Simulation summary

When Ti_{Al} (site 2 of 2) in monoclinic In3AlAs4 [Cm] (1 in 6) is calculated with DFT-r2SCAN, the net spin moment of the cell is 1 μB and the largest spin moment on one atom is 0.879 μB.
When Ag substituting for Zn in Mg4Zn3O7 [R3] (1 in 6) is calculated with DFT-PBEsol, the net spin moment of the cell is 0.999 μB and the largest spin moment on one atom is 0.382 μB.
When Mo_{V} in hexagonal Ti7V3Si6 [P-62m] (1 in 6) is calculated with DFT-PBEsol (remark: doubtful), the net spin moment of the cell is 2.165 μB.
When Sr_{Sc} in monoclinic La2ScAlO6 [P21/c] (1 in 4) is calculated with DFT-PBEsol (remark: doubtful), the net spin moment of the cell is 0.475 μB and the largest spin moment on one atom is 0.061 μB.
We ran DFT-PBEsol on a neutral H vacancy in H2ZnSO5 [C2/c] (36-atom cell) and found that its net spin moment of the cell is 0.993 μB and its largest spin moment on one atom is 0.182 μB.
We ran SOGGA on S substituting for P (site 3 of 4) in InAl6P4As3 [R3m] (1 in 12) (remark: doubtful) and found that its net spin moment of the cell is 0.340 μB and its largest spin moment on one atom is 0.013 μB.
We ran DD-r2SCANH on neutral V_{Ca} in PbFCl-type calcium hydride chloride (48-atom cell) and found that its net spin moment of the cell is 2 μB.
When Ru_{Ge} in ilmenite-type magnesium metagermanate [R-3] (1 in 8) is calculated with rSCAN, the net spin moment of the cell is 2 μB and the largest spin moment on one atom is 1.566 μB.
When Nb substituting for Si in α-cristobalite SiO2 [P41212] (6.25% Nb) is calculated with r2SCAN+D3(BJ), the net spin moment of the cell is 1 μB and the largest spin moment on one atom is 0.512 μB.
When Sb_{Si} in orthorhombic zinc metasilicate (ZnSiO3) [Ibam] (1 in 12) is calculated with DFT-PBEsol, the net spin moment of the cell is 1 μB and the largest spin moment on one atom is 0.184 μB.
We ran PBEsol+SOC on Sb_{Zn} (site 1 of 2) in trigonal MgBeZn2Te4 [P3m1] (1 in 8) and found that its net spin moment of the cell is 0.990 μB, its largest spin moment on one atom is 0.202 μB and its largest orbital moment on one atom, in size is 0.064 μB.
When neutral V_{Sb} (site 1 of 3) in trigonal B6P2AsSb3 [P3m1] (48-atom cell) is calculated with PBEsol+SOC, the net spin moment of the cell is 0.945 μB, the largest spin moment on one atom is 0.241 μB and the largest orbital moment on one atom, in size is 0.000 μB.